Simulation summary

ZnO (F-43m) (+3% uniaxial strain along [111]) was studied in PBEsol, where its lowest optical phonon frequency at Γ (imaginary shown as negative) equals 374.6 cm⁻¹.
TiW (Pm-3m, cubic) (+2.4% axial strain in the [111] direction) was studied in r2SCAN, where its lowest optical phonon frequency at Γ (imaginary shown as negative) equals 239.5 cm⁻¹.
SiNiGe (P63/mmc, hexagonal) was studied in LDA, where its lowest optical phonon frequency at Γ (imaginary shown as negative) equals -153.5 cm⁻¹.
ZrMoN2 (P-6m2, hexagonal) (+1% biaxial strain parallel to (0001)) was studied in PBEsol, where its lowest optical phonon frequency at Γ (imaginary shown as negative) equals 146.1 cm⁻¹.
Within PBEsol, SnPb2Si3Ge6 (P31m, trigonal) (-0.8% biaxial strain parallel to (0001)) is found to have a lowest optical phonon frequency at Γ (imaginary shown as negative) of 36.90 cm⁻¹.
Mg2GeSiN4 (Pc) was studied in PET-MAD-S 1.6+D3(BJ) (machine-learned potential), where its lowest optical phonon frequency at Γ (imaginary shown as negative) equals 189.0 cm⁻¹.
La3Zn (Pm-3m, cubic) was studied in PBEsol, where its lowest optical phonon frequency at Γ (imaginary shown as negative) equals -52.88 cm⁻¹.
hcp Cu (-2% biaxial strain parallel to (0001)) was studied in PBEsol, where its lowest optical phonon frequency at Γ (imaginary shown as negative) equals 103.0 cm⁻¹.
Within PET-MAD-S 1.6+D3(BJ) (machine-learned potential), Pt3S2Se4 (C2/m, monoclinic) (-1.6% biaxial strain parallel to (001)) is found to have a lowest optical phonon frequency at Γ (imaginary shown as negative) of 86.57 cm⁻¹.
Within MACE-MPA-0 (machine-learned potential), scheelite-type KO4I is found to have a lowest optical phonon frequency at Γ (imaginary shown as negative) of 66.85 cm⁻¹.
HfTi2VO8 (P2, monoclinic) was studied in PET-OMat-S (machine-learned potential), where its lowest optical phonon frequency at Γ (imaginary shown as negative) equals -398.5 cm⁻¹.
Within PET-OMat-S (machine-learned potential), V3CrO8 (C2/m, monoclinic) is found to have a lowest optical phonon frequency at Γ (imaginary shown as negative) of 120.3 cm⁻¹.
cubic perovskite LaAlO3 (+2% biaxial strain parallel to (001)) was studied in optB86b-vdW, where its lowest optical phonon frequency at Γ (imaginary shown as negative) equals 130.2 cm⁻¹.
Within SevenNet-0 (machine-learned potential), K2LiFeF6 (P-3m1, trigonal) is found to have a lowest optical phonon frequency at Γ (imaginary shown as negative) of -27.09 cm⁻¹.
Within LDA, TiO2 (P42/nmc) is found to have a lowest optical phonon frequency at Γ (imaginary shown as negative) of -117.9 cm⁻¹, a mean electronic dielectric constant ε_∞ of 8.228, a static refractive index n(0) averaged over directions of 2.868 and a birefringence (n_e − n_o) of -0.438. In experiments on TiO2 (anatase, I41/amd), the refractive index is 2.55 (visible). In experiments on TiO2 (rutile, P42/mnm), the electronic permittivity is 7 (single crystal, direction not clearly stated) and the size of the birefringence is 0.287 (mean value).
SiGe5 (I-4m2, tetragonal) (at a pressure of 4.5 GPa) was studied in LDA, where its lowest optical phonon frequency at Γ (imaginary shown as negative) equals 73.54 cm⁻¹.
alpha-LiAlO2 (R-3m) was studied in PBE, where its lowest optical phonon frequency at Γ (imaginary shown as negative) equals 235.8 cm⁻¹, its mean electronic dielectric constant ε_∞ equals 3.096, its static refractive index n(0) averaged over directions equals 1.760 and its birefringence (n_e − n_o) equals -0.057. When LiAlO2 (orthorhombic, Pna21) is measured, the refractive index is 1.604 (at 589 nm, least principal value).
Within PET-OMAD-S (machine-learned potential), YScInN3 (I4mm) is found to have a lowest optical phonon frequency at Γ (imaginary shown as negative) of 111.9 cm⁻¹.
Within PET-OMAD-S (machine-learned potential), MgPbSSe (R3m, rhombohedral) is found to have a lowest optical phonon frequency at Γ (imaginary shown as negative) of 71.88 cm⁻¹.
Within r2SCAN, Ge2Bi2SeTe4 (Cm) is found to have a lowest optical phonon frequency at Γ (imaginary shown as negative) of -57.50 cm⁻¹.
Within PBE, MnCu3 (Pm-3m, cubic) (remark: not the ground state) is found to have a lowest optical phonon frequency at Γ (imaginary shown as negative) of 150.1 cm⁻¹.
MgZnNF (P-6m2, hexagonal) (under biaxial strain of -3% in the (0001) plane, other dimensions fixed) was studied in PBEsol, where its lowest optical phonon frequency at Γ (imaginary shown as negative) equals 135.5 cm⁻¹.
Within PBE, hcp Sc (P63/mmc) is found to have a lowest optical phonon frequency at Γ (imaginary shown as negative) of 132.0 cm⁻¹.
Within PET-OMat-S (machine-learned potential), GeSi7 (Amm2, orthorhombic) (cell parameters taken from SnSi7) is found to have a lowest optical phonon frequency at Γ (imaginary shown as negative) of 97.42 cm⁻¹.